DFT results

PET-OMAD-S (machine-learned potential) run on zinc-blende GaSb [F-43m] finished: volume = 28.5 Å³ per atom